First-principles data

Mo4Ta in Fmmm by vdW-DF-cx → mean density of states in a window of roughly ±0.2 eV centred on E_F 0.545 states/eV per atom
PbMgS2 in P-6m2 by rev-vdW-DF2 → mean density of states in a window of roughly ±0.2 eV centred on E_F 0.220 states/eV per atom
LaAgSb2 in P4/nmm, -1.2% biaxial strain in the (100) plane by r2SCAN (remark: doubtful) → mean density of states in a window of roughly ±0.2 eV centred on E_F 0.214 states/eV per atom
BiAuSSe in R3m by r2SCAN+D4 → mean density of states in a window of roughly ±0.2 eV centred on E_F 0.231 states/eV per atom, mean Fermi velocity ⟨v_F⟩ 4.117 10⁵ m/s
SbAl3N4 in P-43m by PW91 → mean density of states in a window of roughly ±0.2 eV centred on E_F 0.342 states/eV per atom
NaInO in P4/mmm, biaxially strained by +1.5% in the (001) plane, cell otherwise fixed by PBE+SOC → mean density of states in a window of roughly ±0.2 eV centred on E_F 0.221 states/eV per atom, mean Fermi velocity ⟨v_F⟩ 5.079 10⁵ m/s
TiVN2 in P-6m2, at 4 GPa by PBEsol → mean density of states in a window of roughly ±0.2 eV centred on E_F 0.510 states/eV per atom, mean Fermi velocity ⟨v_F⟩ 2.999 10⁵ m/s
MoSi2-type AlAu2 by WC → mean density of states in a window of roughly ±0.2 eV centred on E_F 0.239 states/eV per atom, mean Fermi velocity ⟨v_F⟩ 11.55 10⁵ m/s